First-principles data

When the band of the antisymmetric W-Cl stretch of Cl bonded to Mo and W (one mode per cell) at the reacting site after the step WCl5 → WCl4* + Cl* on clean Mo(110) (1.1 nm² cell) is calculated with rev-vdW-DF2 (remark: such values missed their lab check in r2SCAN+rVV10; the product may have lower forms), the band position (harmonic approximation) is 302 cm^-1.
We ran r2SCAN+rVV10 on the CpZr(NMe2)3 precursor adsorbed on clean W(110) (coverage 0.88 per nm², intact) (remark: partly dissociated, with a bond stretched by over 18%) and found that its adsorbate net charge from Bader analysis is -1.51 e.
We ran r2SCAN on HSE06 geometries on B on Al's site next to a vacancy of Al in wurtzite AlN (P63mc) (charge -1, spin 1, about C1 symmetry, nucleus: Al with 4 N at 1.87 to 1.93 Å, 4.55 Å from the atom with the most spin) (remark: the isotropic part lacks core polarization) and found that its isotropic ²⁷Al HFCC is -13.2 MHz and its axial part b of the aluminum-27 hyperfine interaction (A∥ = A_iso + 2b) is 0.32 MHz.
We ran DD-PBE0 on HSE06 geometries on the complex formed by tellurium at a substitutional site and oxygen in an interstitial position in diamond cubic silicon (charge +1, spin 1/2, about Cs symmetry, nucleus: Te with 4 Si at 2.58 to 2.68 Å, part of the defect, 2.68 Å from the atom with the most spin) (remark: probably depends on the cell's size; the isotropic part lacks core polarization) and found that its Fermi contact hyperfine coupling of ¹²⁵Te is -2886 MHz and its anisotropic ¹²⁵Te hyperfine constant b (A∥ = a + 2b) is 13.8 MHz.
When zirconium-site osmium in baddeleyite (zirconia) (charge +1, spin 3/2, about C1 symmetry, nucleus: Zr with 7 O at 2.04 to 2.25 Å, 3.22 Å from the atom with the most spin) is calculated with PBEsol on HSE06 geometries (remark: hardly checked against measurements for such a metal; the isotropic part is numerically unsure by about 3 MHz; the isotropic part lacks core polarization), the a_iso(⁹¹Zr) is -8.41 MHz.
We ran r2SCAN+rVV10 on rescaled rev-vdW-DF2 geometries on in-diffusion of B at Mo/Si-terminated tetragonal MoSi2(110) (1.9 B atoms/nm², from its most stable site up to 2.15 Å deep to that 2.15 to 4.3 Å deep) (remark: not checked against measurements; metastable, as a structure with a displaced host atom lies lower; the saddle leads to a state with a displaced host atom) and found that its overall ΔE‡ (no ZPE correction) is 2.08 eV.
We ran PBEsol ΔSCF on r2SCAN+rVV10 geometries on a C atom (in C5H14NOSn; bonded to 3 H and C; one of 2 alike) of the adsorbed product of the step O-Sn(iPr)(NMe2)2* + H2O → O-Sn(iPr)(NMe2)(OH)* + HNMe2 (earlier: Sn(iPr)(NMe2)3 binds at O-H and loses NMe2 as HNMe2) on amorphous InGaZnO4 with 6.9 OH per nm² (coverage 0.86 per nm²) (remark: its lab check passed, but had no case like this; one small patch, and a learned potential made the glass; the surface is metastable, as it has a lower form; the product may have lower forms) and found that its C 1s binding energy (referenced to the vacuum level of the adsorbate-free surface, calibrated to one measured line) is 289.90 eV.
We ran r2SCAN+rVV10//rev-vdW-DF2 on the reaction Al(acac)I2* → AlI2* + acac* on Al/Cu-terminated η2-CuAl(001) (axes b < c < a) (acac: acetylacetonate) (remark: this method puts whole depositions too far uphill) and found that its reaction energy at infinite separation of the adsorbed species is 0.59 eV.
We ran HSE06-D3(BJ)//r2SCAN+rVV10 on the reaction O-Sn(NMe2)3* + O → O-SnO(NMe2)2* + NMe2 (ligand's substitution by a radical; following O-H* + Sn(NMe2)4 → O-Sn(NMe2)3* + HNMe2; the grafted Sn is bonded to one O and one OH of the surface) on hydroxylated rutile SnO2(110) with 4.7 on-top OH and 4.7 bridging OH per square nanometre (1.29 nm² cell) (remark: not checked against measurements; sensitive to the slab's thickness; the starting surface has a lower form) and found that its E(separated products) − E(separated reactants) is -1.29 eV.
When the elementary step Hf(NH2)Br2* → Hf(NH2)Br* + Br* at the Hf/N-terminated (100) surface of HfN is calculated with harmonic transition-state theory on optB88-vdW//rev-vdW-DF2 (remark: the same calculation in rev-vdW-DF2 missed its lab check on barriers), the log10 of the forward rate constant in s⁻¹ at 200 °C is 10.7, the log10 of the forward rate constant in s⁻¹ at 300 °C is 11.0, the log10 of the forward rate constant in s⁻¹ at 400 °C is 11.2 and the log10 of the site-normalized backward rate constant in s⁻¹ at unit coverages, 300 °C is 9.6.
We ran PBEsol on r2SCAN geometries on vacancy-mediated hafnium diffusion in titanium carbide (Fm-3m) (on Ti's site, paired with a vacancy of Ti, rich limits set by the pure elements or spontaneous vacancies, ignoring other compounds) (remark: the same calculation in r2SCAN missed its lab check; a lower path may be missing; diffusion in real samples may be far faster) and found that its activation energy for diffusion including vacancy formation in the titanium-rich limit is 10.83 eV and its activation energy for diffusion including vacancy formation in the carbon-rich limit is 10.16 eV.
When a Ga atom (with a share of the trapped electrons; neighbours O at 1.84 and 2.07 Å; nearest metal In at 2.75 Å; 0.8 Å from the defect) at an O vacancy with one H 2.7 Å away (charge -1; as H on metal; the missing O was bonded to 1 In and 2 Ga; the metals nearest to the vacant site are Ga at 0.8 Å, In at 2.3 Å, Ga at 2.8 Å, Ga at 3.2 Å and Ga at 3.5 Å) in amorphous In-Ga-O with In:Ga = 1:2 is calculated with r²SCAN (remark: such values missed their lab check; a learned potential made the glass; metals trap two of the electrons, and in HSE06 such forms are almost never as stable as charge +1; the sign means little, as η is near 1), the ⁷¹Ga NMR quadrupolar coupling parameter C_Q is -43.7 MHz and the quadrupolar asymmetry is 0.95.
We ran PW6B95-D3(BJ)//ωB97X-D3(BJ) on the gas-phase exchange Ru(CH2CHCH2)2(cod) + BH3 = RuH(CH2CHCH2)(cod) + BH2CH2CHCH2 (cod: 1,5-cyclooctadiene) (remark: not checked against measurements; one step's saddle wasn't found in DFT) and found that its enthalpy of the singlet transition state for step 1 of 2 relative to the separated reactants at 298 K is 31.1 kJ mol⁻¹.
We ran r2SCAN-D4//ωB97X-D3(BJ) on the gas-phase oxidative addition of HI to Co(CH2CHCH2)(CO)2 to form CoH(CH2CHCH2)I(CO)2 (remark: the same calculation in ωB97M-V missed its lab check on activation energies) and found that its enthalpy of the singlet transition state for step 2 of 2 relative to the separated reactants at 298 K is -27.9 kJ mol⁻¹.
When the complex formed by the vacancy and fluorine in an interstitial position in diamond-cubic germanium (Fd-3m) (in its lowest form at each charge) is calculated with DD-r2SCAN, the ε(+1/0) − E_v is 0.04 eV, the pressure coefficient of ε(+1/0) − E_V is -10 meV/GPa and the d(E_C − E_T)/dp, +1/0 level is 59 meV/GPa.
We ran rev-vdW-DF2 on H2* → 2 H* on Al-terminated Al3Ti(110) with 11.4 Cl atoms per nm² preadsorbed (1.4 nm² cell) (remark: the layer has a lower arrangement that the search missed; the barrier may be far too high, as the path may not begin at the reactant's lowest pose; the surface itself rearranges; may include a further rebuilding of the surface; a lower path may have been missed; DFT didn't follow the whole path) and found that its H···H distance in the TS, breaking bond is 1.04 Å, its magnitude of the TS imaginary frequency with the slab atoms held fixed is 722 cm^-1, its net atomic Bader charges summed over the adsorbate in the transition state is -0.65 e and its change in forward activation energy on including zero-point energy is -0.07 eV.
We ran rev-vdW-DF2 on a bilayer of GaSe-type Ga2SeTe (Se-Ga-Ga-Te from the bottom) on SnSe2 in AbC AccA stacking (sites lettered from the bottom, anions in capitals, strained to a common lattice) (remark: not checked against measurements; rough, as the gap is nearly or fully closed) and found that its vacuum-aligned VBM (upper-side vacuum) is -5.094 eV and its conduction-band minimum (CBM) measured from the upper-surface vacuum level is -5.033 eV.
When the fifth intermediate in the aqueous cleavage of the Si-N bond of SiF2-NH in the ring SiF2NH(SiH2NH)3 (a cluster model of silicon nitride) by HF (3 further explicit waters, etchant at 1 mol/L, associative path; at this point: adduct) is calculated with ωB97M-V/SMD//B3LYP-D4, the WBI of the Si–N bond to the leaving group is 0.44, the intrinsic atomic orbital (IAO) charge on the Si center is 1.91 e, the IAO charge on the leaving N is -0.95 e and the WBI of the newly formed Si–O bond is 0.55.
We ran RPBE on Ar segregated at the Σ5 (310)[001] symmetric tilt grain boundary in fcc Cu (one solute atom per 0.81 nm²) (remark: only its sign in r2SCAN was checked against measurements) and found that its Rice-Wang change in cleavage work per impurity atom (negative when embrittling), impurity at its minimum-energy site on either cleaved surface is -4.19 eV.
When Al/Ru-terminated RuAl(110) with one Ru atom in the outermost plane replaced by Sc is calculated with BEEF-vdW on rescaled rev-vdW-DF2 geometries (remark: the same calculation in rev-vdW-DF2 missed its lab check on pure metals), the Sc-for-Ru substitution energy vs. solid scandium and ruthenium is -0.96 eV and the E_segr from a like site at 4.2 Å depth to this site (negative if exothermic) is -1.28 eV.
When the elementary step SiH3CH3* → CH3* + SiH3* on the Si-terminated C54-TiSi2(111) slab bearing 17.6 Ti per nm² (1.36 nm² cell) is calculated with rev-vdW-DF2 (remark: this method missed its lab check on clean surfaces' barriers; the program warned about an electronic state; an adsorbed state may be short-lived; the barrier may be far too high, as the path may not begin at the reactant's lowest pose; the path may rise further; only an estimate, as no saddle converged; further bonds break past the saddle), the reverse E_a relative to isolated adsorbed products is 2.22 eV.
We ran r2SCAN+rVV10 on initially bare tetragonal SrTiO3(001), SrO-ended, after adsorbing 5.0 HF per nm² (1.21 nm² cell) (remark: a rebuilt layer, which a real surface needn't reach) and found that its highest occupied energy level in the top half of the slab with respect to vacuum is -6.46 eV and its LUMO level of the upper half of the slab relative to vacuum is -3.98 eV.
When a Si atom (bonded to 2 N and 2 C) of intact adsorbed SiMe2(NMe2)2 on clean Ta(110) (coverage 0.81 per nm²) is calculated with RPBE ΔSCF on r2SCAN+rVV10 geometries (remark: its lab check passed, but had no case like this; at best metastable, as a reacted form is lower), the Si 2p3/2 core-level binding energy relative to E_F (calibrated against one experimental peak) is 102.06 eV.
When the band of the symmetric Si-C stretch of CH3 bonded to Si (mixed with the motion of the slab's own bonds; symmetric Si-O stretch of O bonded to two Si; one mode per cell) at the reacting site after the step O-H* + SiMe3(NMe2) → O-SiMe2(NMe2)* + CH4 on a-SiO2 with 4.1 surface OH sites per nm² (1.5 nm² cell) is calculated with GGA-PBEsol (remark: one small patch, and a learned potential made the glass; the product may have lower forms), the average interatomic distance in the bonds that stretch is 1.857 Å.